{"compound": "bixbyite In2O3", "space_group": "Ia-3", "system": "Ti on In's site next to interstitial O, charge +1, on the In site with 6 O at 2.13 to 2.23 Å", "method": "DFT-r2SCAN", "remark": "such values missed their lab check", "initial-state chemical shift of the oxygen 1s binding energy for one atom 3.5 Å from the centre of the defect, referenced to the perfect lattice [eV]": 0.42, "initial-state O 1s core-level shift (CLS) in binding energy vs. pristine bulk, mean over 2 atoms 3.6 Å from the defect centre [eV]": 0.29, "initial-state chemical shift of the oxygen 1s binding energy for one atom 4.0 Å from the centre of the defect, referenced to the perfect lattice [eV]": 0.56}